Calculated properties

stannite Ag$_{2}$ZnSnS$_{4}$, antisite Zn on the Sn sublattice by HSE06 (remark: further charges may be stable) -> transition level ε(0/−) measured from the VBM 0.25 eV, transition level ε(0/−) measured down from the CBM 1.09 eV, transition level ε(−/2−) measured from the VBM 0.75 eV, transition level ε(−/2−) measured down from the CBM 0.59 eV
Ag$_{2}$CdSnTe$_{4}$ (space group No. 121), (1 1 0) surface, terminated by Ag$_{2}$Te$_{2}$ over CdSnTe$_{2}$, from the bulk band edges by HSE06 -> IP 5.80 eV